| Crystal | Space group | System | Theory | Remark | Result |
|---|---|---|---|---|---|
| MoVS4 | - | sheet, -1.6% uniaxial strain in its plane, at right angles to a shortest lattice vector | PBEsol | - | in-plane transverse strain 0.417 % |
| Ag5Al3Sb4 | Pmm2 | - | LDA | - | ΔEf 0.1 eV per atom |
| Al3AsBi2 | P3m1 | - | PET-OMat-S (machine-learned potential) | - | single-crystal elastic constant C44 23.97 GPa; ν_VRH 0.256; longitudinal sound speed in the polycrystalline material 3.879 km s⁻¹; transverse sound velocity vt of the polycrystalline aggregate 2.220 km s⁻¹; Debye temperature ΘD from the average sound velocity 236.3 K |
| HfZrTaNbS8 | P2/m | - | PBEsol | doubtful | mean density of states in a window of roughly ±0.4 eV centred on EF 0.370 states/eV per atom |
| La2IrAuSi2 | Imm2 | +3% uniaxial strain along [100], other dimensions held | optB88-vdW | - | mean density of states in a window of roughly ±0.2 eV centred on EF 0.660 states/eV per atom |
| HgCdSe2 | P3m1 | on the lattice of HgZnSe2 | r2SCAN0 | - | computed band gap Eg 1.6 eV |
| Ca2In2O5 | Pmm2 | - | PBEsol | - | effective mass of electrons 0.27 mₑ |
| Zn5S4Se | R3m | - | PBEsol | - | hole eff. mass (directional harmonic avg.) 0.387 mₑ |
| nickel(II) oxide | R-3m | - | PBEsol | - | total magnetic moment per atom 0.0 μB per atom |
| PdIrGe | P63/mmc | at 16 GPa | PBEsol | - | volumetric strain -5.707 % |
| YHF2 | P4/mmm | - | PBE | - | static dielectric constant κ 7 |
| Cu2ZnTiS4 | I-42m | - | HSEsol | - | computed smallest direct gap 1.894 eV |